Computed values

Ni(CH2CHCH2)* + O* -> Ni(CH2CHCH)* + OH* on Ni (111); rev-vdW-DF2 (remark: this method missed its lab check); activation barrier from the separately adsorbed reactants 1.28 eV
W substituting for Ti at the coincidence interface of C54 TiSi2(001) with bcc Ta(110), one solute atom per 1.18 nm², matched at 6:15 surface cells, rotated by 10.7°, Ta strained by 1.6% and 0.2%, with a the shortest axis and c the longest; DFT-PBEsol (remark: the same calculation in r2SCAN missed its lab check; an idealized interface, with no sites tried inside the Ta; the conductor would break within itself first); Rice-Wang change in the work of separation per solute atom (negative if embrittling) (solute on the TiSi2 fracture surface) 0.21 eV
bare RuO2(110), reaction H2O → OH* + H* (dissociative adsorption), 1.18 nm² cell; RPBE//r2SCAN+rVV10 (remark: r2SCAN+rVV10 missed its lab check on barriers; its electronic state is in doubt; r2SCAN+rVV10's magnetism here may be an artefact); activation barrier (from the adsorbed state) 0.14 eV; transition-state energy (relative to the separated reactants) -0.53 eV; reverse barrier 0.17 eV
surface reaction CH3C(C)O* ⟶ CH3CC* + O* over Si-terminated MnP-type RhSi (011) (b < a < c) bearing 15.2 Si per nm² of precoverage, simulation cell of 1.58 nm² in the surface plane; r2SCAN+rVV10//rev-vdW-DF2 (remark: the same calculation in rev-vdW-DF2 missed its lab check on clean surfaces' barriers; the barrier may be too high, as the path starts above the reactants' lowest state; the surface itself rearranges; the clean surface was searched harder than the layer); energy of the transition state less that on the clean surface, both relative to the gas -0.77 eV